DFT results

Rh(111) on SrMoO4(001) (scheelite structure) by r2SCAN+rVV10 with HSE06 band edges → Schottky barrier height for electrons 1.31 eV
P-4m2 AlGaAs2(100) [zincblende (110)] on Fm-3m MgO(100) by r2SCAN+rVV10 with HSE06 band edges → valence band step from MgO to AlGaAs$_2$ 3.20 eV, conduction band step from MgO to AlGaAs$_2$ -1.74 eV
Bi(0001) on a Ti-terminated TiB$_2$(0001) substrate by r2SCAN+rVV10 → work of separation 2.51 J m-2, min(W$_{sep}$, 2γ_metal) 0.62 J m-2, Young contact angle θ$_Y$ 0 degrees, interlayer distance at the interface 2.29 Å
Mg(0001)–1L-WSi$_2$N$_4$ interface by r2SCAN+rVV10 → rigid work of separation 0.212 J m-2, equilibrium interlayer distance d$_{eq}$ 3.858 Å, contact work function 3.888 eV, vacuum level shift on adding the 2D layer -0.295 eV
orthorhombic BaTiO$_3$(010) with a M'-GdTaO$_4$(001) overlayer by r2SCAN+rVV10 → work of separation 1.70 J m-2, closest atomic contact across the interface 2.11 Å, dipole-induced potential shift at the interface 0.86 eV
SiC(110) [F-43m] with an orthorhombic Ag$_2$GeS$_3$(110) overlayer by r2SCAN+rVV10 → work of separation 2.08 J m-2, closest atomic contact across the interface 1.81 Å, dipole-induced potential shift at the interface 0.17 eV
AlGaN$_2$(000-1) contacted by NiGa by DFT (r2SCAN) → interfacial energy per unit area (γ$_{int}$) 1.77 J m-2
Pm-3m TiTc(110) on Cc Cu2GeS3(010) by r2SCAN+rVV10 → closest atomic contact across the interface 2.30 Å, dipole-induced potential shift at the interface -0.11 eV
crystalline Ta$_3$NbC$_4$ on top of amorphous HfO$_2$, with 7 interfacial O atoms per nm² by DFT (r2SCAN) (remark: a learned potential made the glass) → work function of the separated electrode 5.440 eV
Mo(110) on Si-ended CoSi(111) (FeSi structure) by r2SCAN+rVV10 → work of separation 4.62 J m-2, min(W$_{sep}$, 2γ_metal) 4.62 J m-2, Young contact angle θ$_Y$ 68 degrees, interlayer distance at the interface 1.64 Å
interfacial Bi_Ge or Bi_Si defect in the Ge/Si(001) heterostructure, 2D concentration of 1.69×10¹⁴ atoms per cm² by DFT (r2SCAN) → energy with respect to the main interfacial site when replacing Ge in the germanium interior 0.09 eV
Pm-3m CoAl(110) on P42/mcm AgTaF6(102) by r2SCAN+rVV10 → closest atomic contact across the interface 1.95 Å, dipole-induced potential shift at the interface -0.74 eV